Calculated properties

HSE06-D3(BJ) on r2SCAN+rVV10 geometries predicts that a vertical heterostructure of one WSe2 monolayer on one polar α-In2Se3-type In2S3 monolayer (switching-induced change, dipole away from WSe2 to toward WSe2, 2×2/√3×√3R30° cell, polar layer strained) (remark: not checked against measurements) has a change in the electrostatic potential step (vacuum above minus below) of 3.266 V.